Computed values

| formula | space group | case | method | remark | result |
|---|---|---|---|---|---|
| gas-phase protolysis B(CH3)3 + CH3C(O)OH → B(CH3)2(OC(CH3)(O)) + CH4 | - | - | PW6B95-D3(BJ)//ωB97X-D3(BJ) | the same calculation in ωB97M-V missed its lab check on activation energies | activation enthalpy at 298 K (from separated reactants, singlet path) 28.6 kJ/mol |
| reaction Ti(C6H6)2* → Ti(cyclo[CCHCHCHCHCH])(C6H6)* + H* on Si-terminated C54-TiSi2(111) precovered with 8.8 Cl per nm² | - | 1.82 nm² cell | harmonic transition-state theory on optB88-vdW//rev-vdW-DF2 | the same calculation in rev-vdW-DF2 missed its lab check on clean surfaces' barriers; the surface itself rearranges; an adsorbed state may be short-lived; the layer has a lower arrangement that the search missed; the barrier may be far too high, as the path may not begin at the reactant's lowest pose; the layer rearranges into a higher form than its reference, and a lower one may exist; may include a further rebuilding of the surface; only an estimate, as no saddle converged; may be too fast, as any rise to the separated fragments isn't counted | log10 of the forward rate constant in s⁻¹ (200 °C) 2.6; log10 of the forward rate constant in s⁻¹ (300 °C) 4.3; log10 of the forward rate constant in s⁻¹ (400 °C) 5.6 |
| shorted metal-ferroelectric-metal structure of Pca2_1 Hf$_{0.5}$Zr$_{0.5}$O$_2$(001) with Mo(110) as top and bottom electrodes | - | 8 cation planes thick, ordered alloy, bcc Mo strained to fit the film, abrupt single-domain model, polarization counted from cubic fluorite, with Mo in place of all the outermost cations and 1 O added for each outermost cation at its top interface, polarized toward the top interface | LDA on r2SCAN+rVV10 geometries | not checked against measurements | shift of the top interface's electron barrier from the stoichiometric interface's 0.74 eV |
| HfO$_2$ | Pca2$_1$, orthorhombic | Al-vacancy pair ($\mathrm{Al_{Hf}}$–$\mathrm{Va_{O}}$), charge +2, spin 1/2, on the O site with 4 Hf at a mean 2.18 Å, about C1 symmetry, nucleus: Hf with 7 O at 2.05 to 2.28 Å, 3.7 Å from the atom with the most spin | HSE06 | the electron may be partly the host's own; the isotropic part lacks core polarization | isotropic ¹⁷⁷Hf hyperfine coupling a -6.36 MHz; axial ¹⁷⁷Hf hyperfine coupling b (A∥ = a + 2b) 0.24 MHz |
| AlNi | Pm$\bar{3}$m, cubic | C adatom on the (110) surface, unreconstructed, with the step along [1-11], on the vicinal (5 4 -1) surface with terraces 10.5 Å wide, one C per 9.9 Å of step, with C at the step, bonded to 1 Ni of the step's edge, 1 Ni of the terrace, 1 Al of the step's edge and 1 Al of the terrace | PBEsol | converged only to about 0.04 eV | change in the work function from the clean surface's 0.00 eV |
| gaseous Ge(dmamp)2 | - | name: bis(1-dimethylamino-2-methyl-2-propoxo)germanium | G0W0@ωB97X-D3(BJ)//ωB97X-D3(BJ) | - | binding energy of occupied level 7 (counted from the highest, with levels of like energy grouped) 10.9 eV; binding energy of occupied level 8 (counted from the highest, with levels of like energy grouped) 12.0 eV; binding energy of occupied level 9 (counted from the highest, with levels of like energy grouped) 12.0 eV; binding energy of occupied level 10 (counted from the highest, with levels of like energy grouped) 12.6 eV; binding energy of occupied level 11 (counted from the highest, with levels of like energy grouped) 12.6 eV; binding energy of occupied level 12 (counted from the highest, with levels of like energy grouped) 13.1 eV |
| individual Ta adatom on Cu(100) at +3% (tensile) in-plane biaxial strain | - | - | r2SCAN+rVV10 | the adatom is metastable, as it's lower once it enters or rearranges the surface; functionals disagree on its spin | distance to the nearest Cu atom (at its lowest site) 2.44 Å; height above the clean surface's outermost atom (at its lowest site) 1.43 Å; Bader charge (at its lowest site) 0.72 e; magnitude of its Hirshfeld spin moment (at its lowest site) 1.23 μB |
| tetragonal P42/nmc phase of HfO$_2$ with Sr on 3.12% of the cation sublattice, 1.56% of O sites vacant for charge compensation and a further 1.56% vacant without compensation | - | stress-free, one quasi-random Hf31SrO62 cell | r2SCAN+rVV10 | the tetragonal cell is distorted, and is tetragonal only on average | mean Born effective charge of Sr 2.62 e; mean Born effective charge of Hf 5.15 e; mean Born effective charge of O -2.62 e |
| wurtzite ZnO co-doped with Na (8.33% of cation sites) and Ga (8.33% of cation sites) | - | stress-free, one quasi-random Zn40Na4Ga4O48 cell, uniform polarization reversal through the layered hexagonal structure | r2SCAN | not checked against measurements | switching barrier 80.8 meV per formula unit; energy of the reversed state relative to the start, with the dopants left in place 3.9 meV per formula unit; spontaneous polarization (half the charge switched along c) 83.1 μC/cm² |
| polar orthorhombic (Pca21) HfO2 with Y on 12.5% of the cation sites, Ge on 6.25% of the cation sites and compensating vacancies on 3.12% of the O sites | - | stress-free, one quasi-random Hf26Y4Ge2O62 cell, single domain, axis 1 the long one and 3 along the polarization as counted from fluorite | HSE06 | not checked against measurements | elastic constant C44 64 GPa; elastic constant C55 63 GPa; elastic constant C66 95 GPa |
| the reaction CH3CH2OH* → CH2CH2OH* + H* on Rh(111) precovered with 3.0 PF3 per nm² | - | 1.01 nm² cell | harmonic transition-state theory on rev-vdW-DF2 | this method missed its lab check on clean surfaces' barriers; any barrier to entering the layer is left out | log10 of the reaction probability per collision from the gas (300 °C, if the layer doesn't block it) -1.8 |
| bare GaN(10-10) | - | surface N atom (bonded to 3 Ga, and to C of the adsorbate; 0.1 Å above the adsorbate-free surface's top heavy atom) beside reacted hexafluoroacetylacetone (enol) (split into C5HF6O2 (on Ga and N) and H (on N)), coverage 1.01 per nm² | PBEsol ΔSCF on r2SCAN+rVV10 geometries | its lab check passed, but had no case like this; other products may be lower | core-level N 1s binding energy (from the vacuum level of the adsorbate-free surface, calibrated to one measured line) 402.99 eV; core-level N 1s binding-energy shift (relative to the substrate's own line) 0.91 eV |
| •Ga≡N3 defect near the interface of SiO$_2$ on polar-face GaN | - | 0.7 Å into the GaN from interface 1, the Ga face, (0001), of GaN against SiO2, total charge 0, reaction: among the atoms of Ga-H + NH3, a step that breaks Ga-H and N-H and forms Ga-N and H-H | HISS | one path at one site in one model; a more direct path may be much lower; not checked against measurements | energy of the transition state relative to the neutral passivated site alone and NH3 in the gas 0.19 eV |
| amorphous indium gallium zinc oxide with an atomic ratio of In:Ga:Zn = 4:1:1 | - | In atom (bonded to 5 O; 3.46 Å from the defect) at interstitial H (charge -1; as H on metal; nearest metals Zn at 1.6 Å, In at 2.4 Å, Ga at 2.9 Å, In at 3.0 Å and In at 3.0 Å) | r2SCAN | not checked against measurements; a learned potential made the glass; usually not the lowest form at this charge; without the cell's charged background, about 0.2 eV higher per unit of positive charge; with the core hole its sign may differ | initial-state In 1s binding-energy shift (relative to its element's mean in the defect-free film) 0.27 eV; initial-state In 1s binding-energy shift (relative to the same atom without the defect) -0.39 eV |
| single interstitial Ir atom in a-MgAl$_2$O$_4$ | - | charge +3, Fermi level at mid-gap, mean over cells' lowest sites | PBEsol on r2SCAN geometries | not checked against measurements; a learned potential made the glass | solution energy (against bulk Ir) 5.70 eV; solution energy (against a free Ir atom) -2.68 eV |
| hydrolytic cleavage of the Si–O bond in aqueous Si(OH)$_2$F-OH | - | 3 further explicit waters, in pure water, associative path | ωB97M-V/C-PCM//B3LYP-D4 | this method missed its lab check | Gibbs energy of the reactant complex relative to the separated reactants (25 °C) 6.3 kJ/mol; Gibbs energy of the first transition state relative to the separated reactants (Si-O forms, 25 °C) 38.4 kJ/mol; Gibbs energy of the first intermediate relative to the separated reactants (adduct, 25 °C) 37.6 kJ/mol; Gibbs energy of the second transition state relative to the separated reactants (2 H transfers, 25 °C) 66.2 kJ/mol; Gibbs energy of the second intermediate relative to the separated reactants (adduct, 25 °C) 51.9 kJ/mol; Gibbs energy of the third intermediate relative to the separated reactants (adduct, 25 °C) 33.2 kJ/mol |
| Nb$_4$N$_3$ | I4/mmm, tetragonal | Mo diffusing interstitially | HSE06 on r2SCAN geometries | not checked against measurements; a lower path may be missing; a hybrid on so coarse a k-mesh is unreliable in a metal | migration barrier (in all three dimensions) 2.50 eV |
| substitutional carbon (C_O) near the interface in an amorphous HfO$_2$-on-InGa$_3$Zn$_2$O$_8$ stack, both layers amorphous | - | 1.9 Å into the amorphous InGa3Zn2O8 from interface 1 | TASK | one site in one model; one charge is only metastable; the glass itself may hold the carrier; includes a wider rearrangement of the stack; the same calculation in HSE06 missed its lab check | transition level above valence band of amorphous InGa3Zn2O8 (+4/+3) 3.27 eV; transition level above valence band of amorphous InGa3Zn2O8 (+2/+1) 3.21 eV; transition level above valence band of amorphous InGa3Zn2O8 (0/-1) 3.33 eV |
| gas-phase dissociative electron attachment e⁻ + VCp(OH) → V(OH)⁻ + Cp | - | - | CCSD(T)//ωB97X-D3(BJ) | not checked against measurements | thermochemical threshold energy at 0 K 4.05 eV |
| Si2N2O | Cmc21 | Mn on Si's site, charge -1, spin 2, about C1 symmetry, nucleus: Si with 1 O at 1.62 Å and 3 N at 1.68 to 1.74 Å, 3.01 Å from the atom with the most spin | r2SCAN on HSE06 geometries | - | net spin on the atom (in its Voronoi cell) 0.013 electrons |
| α-cristobalite SiO$_2$(101) with a single-silanol density of 4.9 nm⁻² | - | reaction O-Si(SiCl3)Cl2* + tBuOH → O-Si(SiCl3)Cl(OtBu)* + HCl (co-reactant's ligand exchange; following O-H* + Si2Cl6 → O-Si(SiCl3)Cl2* + HCl; the grafted Si is bonded to one O of the surface; SiCl3 = trichlorosilyl), 1.63 nm² cell | HSE06-D3(BJ)//r2SCAN+rVV10 | not checked against measurements | adsorption energy before reaction (negative if bound) -0.86 eV; reaction energy (from the separated reactants to the separated products) -0.28 eV; reaction energy (from the separated reactants to the adsorbed products, before desorption) -0.78 eV; desorption energy of the gaseous product 0.50 eV |
| first intermediate in the aqueous cleavage of the Si-B bond of SiF3-BH3⁻ (a cluster model of boron-doped silicon) by OH⁻ | - | 3 further explicit waters, etchant at 1 mol/L, associative path; at this point: adduct | ωB97M-V/SMD//B3LYP-D4 | continuum solvation is poor at so high a charge | Si-B Wiberg bond order (bond to the leaving group) 0.94; intrinsic atomic orbital charge on the central Si 1.69 e; intrinsic atomic orbital charge on the leaving B -0.87 e; Si-O Wiberg bond order (new bond) 0.65 |
| Ta-doped Zn$_2$SnO$_4$ (P$_{4122}$), 12.5% Ta_Zn, 3.1×10²¹ cm⁻³ | - | periodic array of neutral dopants, site beside 6 O, at the undoped r2SCAN lattice, site symmetry 1, no spin-orbit coupling | TASK on r2SCAN geometries | not checked against measurements; its carriers are neither clearly free nor bound | mean energy of the second-lowest majority-spin Ta d level in the conduction band (above the valence band edge) 5.56 eV; bottom of the second-lowest majority-spin Ta d level in the conduction band (above the valence band edge) 4.83 eV; top of the second-lowest majority-spin Ta d level in the conduction band (above the valence band edge) 6.11 eV; filling of the second-lowest majority-spin Ta d level in the conduction band 0.0 %; share on Ta of the second-lowest majority-spin Ta d level in the conduction band 53 % |
| zinc-blende InP | - | N-Si pair ($\mathrm{N_{P}}$–$\mathrm{Si_{In}}$), charge +1, C3v symmetry, local vibrational mode: the 6th highest of 6, 2-fold degenerate, in a phonon gap | r2SCAN | its lab check passed, but had no case like this | harmonic wavenumber 209 cm-1; harmonic wavenumber (³⁰Si in place of ²⁸Si at the defect's Si) 207 cm-1; harmonic wavenumber (¹⁵N in place of ¹⁴N at the defect's N) 209 cm-1 |